DFT results

With DFT (r2SCAN), we obtain for Ba4CuPdSi6 (space group Fmm2) a N(E) within ~0.4 eV of EF of 0.438 states/eV per atom, a GH of 35.51 GPa, a modulus of elasticity (Hill average) of 89.00 GPa, a polycrystalline Poisson's ratio ν (Hill average) of 0.253, a longitudinal wave velocity of the polycrystalline aggregate of 4.724 km s⁻¹ and a polycrystalline shear wave velocity of 2.716 km s⁻¹.